Compound, Space group, Theory, Result
C15NSi16, "Pm, monoclinic", r²SCAN, "holes' distance to the next band at their edge 2.79 eV; holes' least distance to the next band, among the states near their edge 2.45 eV; distance from the holes' edge to the other spin's 0.00 eV"
H2O4Pb3, "R3c, rhombohedral", r²SCAN, holes' distance to the next band at their edge 0.18 eV
AgCsKNbS4, "C2/c, monoclinic", r²SCAN, "holes' distance to the next band at their edge 0.11 eV; holes' least distance to the next band, among the states near their edge 0.00 eV; distance from the holes' edge to the other spin's 0.00 eV"
AlMgSbTe, "Pmn21, orthorhombic", r2SCAN+rVV10, "holes' distance to the next band at their edge 0.60 eV; holes' least distance to the next band, among the states near their edge 0.08 eV; distance from the holes' edge to the other spin's 0.00 eV"